First-principles data

[r²SCAN on r²SCAN+rVV10 geometries] bare (0001)-oriented β-Si3N4 surface, surface Si atom (bonded to 3 N, and to N of the adsorbate; 0.2 Å below the adsorbate-free surface's top heavy atom; Si-N 1.72 to 1.77 Å, Si-adsorbate N 1.84 Å) beside intact adsorbed Sn(NMe2)4, 0.67 nm⁻² coverage (remark: the surface is metastable, as it has a lower form): ground-state q_Bader(Si) = 3.05 e, Bader charge on core-ionised Si, counting the hole's positive charge = 2.91 e